Simulation summary

We ran RPBE ΔSCF on r2SCAN+rVV10 geometries on a Cl atom (bonded to Si, and to Ni of the surface; one of 2 alike) of intact adsorbed SiMeCl3 on bare NiSi(010), in the setting Pnma, whose b is the shortest axis (coverage 0.89 per nm²) (remark: its lab check passed, but had no case like this; the thin slab distorts; the surface is metastable, as it has a lower form; at best metastable, as a reacted form is lower) and found that its Cl 2p3/2 XPS peak position on a Fermi-referenced binding-energy scale calibrated with one measured line is 198.46 eV. When a Cl atom (in ClF, which has no bond to the surface; bonded to F) of reacted ClF3 (split into ClF2 (on Hf) and F (on Hf)) on hydroxylated monoclinic HfO2(-111), with 2.3 terminal OH and 2.3 bridging OH per nm² (coverage 0.76 per nm²) is calculated with r2SCAN ΔSCF on r2SCAN+rVV10 geometries (remark: its lab check passed, but had no case like this; other products may be lower; less sure, as electrons probably drifted into a level that the hole pulls down), the Cl 2p3/2 core ionization energy (relative to the vacuum level of the surface with no adsorbate, calibrated using one experimental peak) is 205.66 eV.